First-principles data

Calculations on In1 Pb2 Se5 Y1 (space group #36) with DFT (r2SCAN) (remark: doubtful: it includes the strain energy of another functional's geometry) yield an E_f of -1.09 eV/atom. Calculations on Pb2 S1 Se1 (space group #156) with PBEsol+SOC (remark: doubtful: it includes the strain energy of another functional's geometry) yield an E_f of -0.33 eV/atom. Calculations on CoNi7Al8 (space group Pmmm) with LAK (remark: doubtful: it includes the strain energy of another functional's geometry) yield an E_f of -0.60 eV/atom. With DFT-PBE, we obtain for Mo2 Si6 W1 (space group #21) (remark: doubtful: it includes the strain energy of another functional's geometry) an E_f of -0.39 eV/atom. Calculations on Mn1 Mo1 (space group #166) with SevenNet-l3i5 (machine-learned potential) (remark: not the ground state) yield an E_f of 0.24 eV/atom. Calculations on Li1 Na1 Sc2 Se4 (space group #123) with DFT-PBE yield an E_f of -1.43 eV/atom. Calculations on SnTi2MoS8 (space group P3m1) with optB88-vdW yield an E_f of -1.06 eV/atom. Calculations on Al3 Ga1 O6 (space group #148) (R-3 order with 50% unlike pairs) with MACE-MPA-0+D3(BJ) (machine-learned potential) yield an E_f of -2.96 eV/atom. Calculations on Ge1 O4 Sn1 (space group #166) with MACE-MPA-0 (machine-learned potential) yield an E_f of -1.51 eV/atom. Calculations on Sn2Ge3Si3 (space group R3m) with DFT-PBE (remark: doubtful: it includes the strain energy of another functional's geometry) yield an E_f of 0.11 eV/atom. With r²SCAN+D3(BJ)-ATM, we obtain for B6N5P (space group Cm) an E_f of -0.84 eV/atom. With DFT-PBEsol, we obtain for Ga1 In3 P4 (space group #38) an E_f of -0.24 eV/atom. With SCAN, we obtain for LaNbN2Br2 (space group Pmm2) (remark: doubtful: it includes the strain energy of another functional's geometry) an E_f of -1.54 eV/atom. With RPBE, we obtain for Co4 Fe3 Pt1 (space group #139) (remark: doubtful: it includes the strain energy of another functional's geometry) an E_f of 0.03 eV/atom. Calculations on Pb1 S1 Se1 Zn1 (space group #156) with DFT-PBEsol yield an E_f of -0.46 eV/atom. Calculations on Mg1 S1 Te5 Zn5 (space group #156) with DFT (r2SCAN) yield an E_f of -0.66 eV/atom.